DFT results

Al₈As₇Sb (No. 216), interstitial oxygen atom (Oᵢ), alloy with ordered site occupancies by HSE (remark: this charge state isn't settled) → shortest O–Al separation, defect charge +2 1.83 Å